According to HSE06+rVV10 on r2SCAN+rVV10 geometries, isolated Ru atom on defective free-standing ML 1T-SnS₂ (one V_S, upper S sublayer) (remark: the same calculation in r2SCAN+rVV10 missed its lab check) has a −ΔE_ads at the most stable site, relative to the free atom of 6.28 eV, a saddle-point energy for permeation relative to the free atom of -3.32 eV, an energy at the global minimum site vs. adatom on the pristine sheet of -2.13 eV and an energy at the through-sheet saddle point with respect to an adatom on the defect-free sheet of 0.83 eV. At the DFT-r2SCAN level, the H_i–H_i defect pair in Ru [P6₃/mmc, #194] (96-site supercell, 3.47 Å apart, sharing 1 host neighbour, each H beside 6 Ru) (remark: not checked against measurements) shows a binding energy Eb (positive values indicate an attractive interaction) of -0.015 eV.